Computed values

- O-site F dopant in amorphous InGaZnO (In/Ga/Zn = 5/1/3), fourfold-coordinated O site, originally 1.92 Å from Ga, 2.14 Å from Zn, 2.26 and 2.28 Å from two In: r2SCAN (remark: a learned potential made the glass; not checked against measurements; one site in one model) incorporation energy of ½F₂ into the O vacancy (initial charge 0, final charge +1, Fermi energy at the CBM, negative if exothermic) -5.27 eV, incorporation energy of ½F₂ into the O vacancy (initial charge +2, final charge +1, Fermi energy at the CBM, negative if exothermic) -4.53 eV
- SiFCH₃(ads) → SiCH₃(ads) + F(ads) on Si-terminated Mo₃Si(110): harmonic transition-state theory on optB88-vdW//rev-vdW-DF2 (remark: the same calculation in rev-vdW-DF2 missed its lab check on barriers) log₁₀ of the forward rate constant kf (s⁻¹) at 200 °C 7.0, log₁₀ of the forward rate constant kf (s⁻¹) at 300 °C 7.9, log₁₀ of the forward rate constant kf (s⁻¹) at 400 °C 8.6, log10 of the reverse rate coefficient in s⁻¹ per surface site at 300 °C, for unit coverages of the reacting species 7.4
- gaseous SnCl3(StBu)⁻, doublet, anion of: (tert-butanethiolato)trichlorotin: ωB97X-D3(BJ) ZPE correction 3.463 eV
- the gas-phase dissociative electron attachment e⁻ + CF3NO → CF3⁻ + NO, parent molecule: trifluoronitrosomethane: CCSD(T)//ωB97X-D3(BJ) (remark: not checked against measurements) minimum energy thermochemically required for the reaction at 0 K -0.05 eV
- a-SiO₂ with 4.1 OH/nm², etch step (*O)3Si(OH) + HF(g) → (*O)3SiF + H2O(g) (HF replacing OH, with a neighbouring group of the surface as the proton's relay), initial d(Si–O) = 1.60, 1.63, 1.64, 1.64 Å at one Si site, 1.45 nm² supercell: ωB97M-V//r²SCAN+rVV10 (remark: not checked against measurements; one patch of a glass that a learned potential made; one site of one small amorphous model; the surface is metastable, as it has a lower form) pre-reaction adsorption energy, negative for a bound state -0.54 eV, net reaction energy including product desorption, relative to the separated reactants -0.30 eV, energy of the adsorbed products relative to the separated reactants, before desorption -0.57 eV, energy to desorb the gaseous product 0.27 eV
- surface reaction between Al(CH₃)₃Cl* and RhCl₂* giving Al(CH₃)₂Cl* and Rh(CH₃)Cl₂* on rhodium (111): r²SCAN+rVV10//rev-vdW-DF2 (remark: this method puts whole depositions too far uphill; a pose with a barely broken bond is lower; the slab's lower magnetic state isn't used) ΔE_rxn (species adsorbed separately) -1.32 eV
- an O vacancy holding two H in amorphous Ga-Zn oxide (Ga:Zn = 2:1), Fermi level at the conduction band minimum, against ½O2 and ½H2: HSE06 (remark: a learned potential made the glass; not checked against measurements) site-to-site variation (standard deviation) of ΔHf for the defect with charge +2 0.59 eV, site-to-site variation (standard deviation) of ΔHf for the defect with charge 0 0.24 eV
- gaseous IrFCl⁻, triplet, anion of: chlorofluoroiridium: PBE0-D3(BJ)//ωB97X-D3(BJ) (remark: the singlet is spin-contaminated, so the true gap is probably about twice this) singlet energy relative to the triplet (without ZPE) 0.39 eV
- gas-phase reaction Pt(MeCp)(CH3)3 → Pt(MeCp)(CH3) + C2H6: r²SCAN+rVV10//PBE0-D3(BJ) (remark: the same calculation in ωB97M-V missed its lab check on main-group barriers) activation enthalpy at 298 K (one step) 196.9 kJ mol⁻¹
- Si-site-doped SiGe (F-43m) with 2.2×10²⁰ Ga atoms per cm³ (0.926% of that sublattice), ordered alloy host, periodically repeated neutral impurities of -43m point symmetry, r2SCAN lattice of the dopant-free host: r2SCAN (remark: not checked against measurements) mean NN distance dNN of Ga 2.417 Å, Ga off-centering distance 0.00 Å, mean radius R1 of the replaced atom's first coordination shell in the dopant-free host 2.402 Å
- gaseous CdBr2, name: cadmium dibromide: binary-encounter-Bethe (BEB) theory on Hartree-Fock orbitals with an ωB97M-V threshold (remark: not checked against measurements) total electron-impact ionization cross section at 12 eV 0.538 Å², total electron-impact ionization cross section at 15 eV 2.66 Å², total electron-impact ionization cross section at 20 eV 5.55 Å², total electron-impact ionization cross section at 30 eV 9.00 Å², total electron-impact ionization cross section at 50 eV 11.6 Å², total electron-impact ionization cross section at 70 eV 11.9 Å²
- Ca+Ta co-substituted rocksalt AlN (cation-site fractions: 25% Ca, 12.5% Ta), zero stress, one Al₃₀Ca₁₂Ta₆N₄₈ special quasirandom structure (SQS): LDA (remark: not checked against measurements) unit-cell edge length a 4.328 Å
- bare Co(0001), C atom (in C7H10Pt; bonded to H and 2 C, and to 2 Co of the surface) of reacted Pt(MeCp)Me3 (split into C7H10Pt (on Co) and 2 × CH3 (on Co)), coverage 1.19 per nm²: RPBE ΔSCF on r²SCAN+rVV10 geometries (remark: its lab check passed, but had no case like this; other products may be lower) BE(C 1s) relative to the Fermi edge with single-line experimental calibration 284.28 eV
- single Co atom adsorbed on the Ru(0001) surface at a biaxial tensile strain of 3%: RPBE (remark: not checked against measurements) adatom migration barrier for hopping in the most favourable direction 0.295 eV
- InGaZnO₄ in a low-density amorphous state at 5.53 g/cm³, Zn atom (bonded to 5 O; 3.61 Å from the defect) at interstitial H (charge +1; as a hydroxyl; nearest metals Zn at 2.4 Å, In at 2.6 Å, In at 2.7 Å, Ga at 2.9 Å and In at 3.4 Å): HSE06 on r²SCAN geometries (remark: such values missed their lab check; a learned potential made the glass; includes a lasting rearrangement of the glass) nuclear quadrupole coupling constant C_Q of ⁶⁷Zn -6.3 MHz
- Si₃N₄ in non-crystalline form, reaction Si-N + H2S → Si-SH + H-N of one molecule with one Si-N bond, single typical site: bond length 1.65 Å, Si under attack with 4 N neighbors, departing N with 2 Si neighbors and a bond angle of 129°: r²SCAN+rVV10 (remark: a learned potential made the glass) ZPE correction to the energy of the reactant complex (relative to the isolated molecule and pristine glass) 0.17 eV
- formation of the F⁺ fragment ion from gaseous XeF₄⁺ by neutral loss of XeF₃: ωB97M-V//ωB97X-D3(BJ) (remark: not checked against measurements) 0 K dissociation energy 7.11 eV
- Si-O bond-breaking step in wet etching of low-k OSG (modeled by the Si(CH₃)(OH)₂-OSiH₃ cluster) by HF plus H₃O⁺ in water, 3 additional explicit water molecules, 1 M preassociated etchant, alternative associative pathway, not the lowest path found: ωB97M-V/SMD//B3LYP-D4 (remark: this method missed its lab check) ΔG‡(25 °C, largest rise from reactants or any earlier minimum) 64.4 kJ mol⁻¹
- heavily Cd-doped GaN (P6₃mc) at a doping level of 9.2×10²⁰ cm⁻³ (2.08% of Ga replaced), periodic neutral impurities, r2SCAN lattice of the undoped host, spin-orbit coupling neglected: r2SCAN (remark: not checked against measurements) doping-induced valence band edge shift (aligned at the host cores) 0.114 eV, retained spectral weight at the valence band maximum (VBM) 74 %, Cd-projected weight of the valence-band edge 4.3 %, energy of the minority-spin valence band edge relative to the majority-spin edge 0.070 eV, change in CBM energy due to doping, with the host atom cores as reference 0.033 eV, spectral weight PKm(k) of the conduction band edge state 99 %
- clean Si(001)-2×1, strained by −3.0% in its plane, reaction Ge (adatom) + Si (top layer) → Ge (top layer) + Si (adatom) (an adatom's exchange into the top layer), 2.22 nm² cell: RPBE//r²SCAN+rVV10 (remark: not checked against measurements; a spin crossing wasn't calculated; a structure isn't fully relaxed; its electronic state is in doubt) reaction barrier 1.25 eV, Ea,rev 0.90 eV
- wurtzite GaN co-doped with Mg (8.33% of cation sites) and Nb (4.17% of cation sites), zero stress, one Ga₄₂Mg₄Nb₂N₄₈ special quasirandom structure (SQS): LDA (remark: not checked against measurements) piezoelectrically stiffened longitudinal sound velocity along the c axis 7.83 km/s
- amorphous Ta2O5 with 4.7 OH per nm², reaction O-H* + SiMe3(NMe2) → O-SiMe3* + HNMe2 (SiMe3(NMe2) = (dimethylamino)trimethylsilane), 1.27 nm² cell: rev-vdW-DF2//r²SCAN+rVV10 (remark: r2SCAN+rVV10 missed its lab check on barriers; a lower path may exist; one patch of a glass that a learned potential made; the slab has a lower form) surface reaction barrier starting from the adsorbed state 0.43 eV, transition-state energy relative to the separated reactants -0.66 eV
- gas-phase reaction GaMe2(acac) → GaMe2 + acac, acac: acetylacetonato: CCSD(T)//PBE0-D3(BJ) (remark: not checked against measurements) bond dissociation energy at 298 K (as an enthalpy) 461.1 kJ mol⁻¹
- the reaction Co(acac)* → Co(CH3C(O)CHC(CH2)O)* + H* on Co/Si-terminated CoSi(100), acac: acetylacetonate: r²SCAN+rVV10//rev-vdW-DF2 (remark: the same calculation in rev-vdW-DF2 missed its lab check; the energy of spin polarization is rev-vdW-DF2's; the slab's lower magnetic state isn't used) forward activation barrier from the adsorbed reactant 0.76 eV
- electron-impact fragmentation of CH₂FCF₃ gas into a rearranged CF₃CH₂⁺ cation and the atomic anion F⁻, parent molecule: 1,1,1,2-tetrafluoroethane: r²SCAN-D4//ωB97X-D3(BJ) (remark: not checked against measurements) minimum energy thermochemically required for the reaction at 0 K 10.27 eV
- substitutional N at a site 4.4 Å below the Ir(111) surface, optimized geometry has N off its nominal site: BEEF-vdW on rescaled rev-vdW-DF2 geometries (remark: the same calculation in rev-vdW-DF2 missed its lab check on pure metals) N-on-Ir defect formation energy E_f (chemical potentials: gas-phase NH₃ − 3/2 H₂ for N, elemental solid for Ir) 4.54 eV
- clean Si(001)-(2×1) with one subsurface Ga atom just below the reaction site, reaction SiH3CH3(g) → SiH2CH3* + H* (dissociative adsorption) at the two atoms of one dimer (bare Si and bare Si), surface supercell of 2.36 nm²: HSE06-D3(BJ)//r²SCAN+rVV10 (remark: r2SCAN+rVV10 missed its lab check on barriers) barrier height referenced to the adsorbed state 0.39 eV, transition-state energy relative to the separated reactants -0.34 eV, Ea,rev 2.06 eV, energetic span of the reaction path (largest rise from any state to a later one) 0.39 eV
- gaseous SeH(NEtMe), name: (ethylmethylamido)hydridoselenium: ωB97M-V without VV10//ωB97X-D3(BJ) (remark: not checked against measurements) isotropic static electronic polarizability 11.5 Å^3
- a 3-layer stack of α-In2Se3 (fourfold side down) in AbBcA BcCaB CaAbC stacking, sites lettered from the bottom, anions in capitals: optB86b-vdW (remark: not checked against measurements) a (fixed at the monolayer value) 4.047 Å
- P21/c HfO₂ with 12.5% of the cations replaced by Gd, charge-balanced by O vacancies at 3.12% site concentration, epitaxial constraint: polar phase (001), biaxial strain +2%, orientation of lowest energy for this phase, 1 SQS, Hf₂₈Gd₄O₆₂: r²SCAN+rVV10 mean qB(Gd) 2.20 e, mean qB(Hf) 2.71 e, mean qB(O) -1.37 e
- hydroxylated (010) β-Ga₂O₃ (OH coverage: 5.8 nm⁻² terminal, 5.8 nm⁻² bridging), band of the bend of OH bonded to two Ga (mixed with the bend of OH bonded to Ga; the 5th highest in wavenumber of 6 such; 5 modes per cell), simulation cell of 1.4 nm²: PBEsol (remark: such values missed their lab check in r2SCAN+rVV10) harmonic vibrational frequency (intensity-weighted average) 957 cm^-1
- GaN, Hf on the Ga site (Hf_{Ga}), +1 charge state, 1 × 10²⁰ defects per cm³, excluding scattering by free carriers, isotropic average: HSE06 (partly with r²SCAN force constants) + T-matrix and Boltzmann transport (remark: the same calculation in r2SCAN missed its lab check on dopants that give free carriers; the defect's scattering is probably a little low; from a small supercell, whose images affect the defect strongly) lattice thermal conductivity (T = 300 K, boundary mean free path Λb = 20 nm) 16.9 W/(m K), lattice thermal conductivity (T = 300 K, boundary mean free path Λb = 100 nm) 36.3 W/(m K), lattice thermal conductivity (T = 300 K, boundary mean free path Λb = 1000 nm) 62.7 W/(m K)